Simulation summary

Within transition-state theory on RPBE, a single B adatom on Ni(111) (remark: the same calculation in r2SCAN+rVV10 missed its lab check on barriers) is found to have an adatom hop rate per path along the easy diffusion direction at 25 °C of 5.5e+09 s⁻¹, an adatom hop rate per path along the easy diffusion direction at 100 °C of 2.5e+10 s⁻¹, an adatom hop rate per path along the easy diffusion direction at 250 °C of 1.4e+11 s⁻¹ and an adatom hop rate per path along the easy diffusion direction at 400 °C of 3.6e+11 s⁻¹.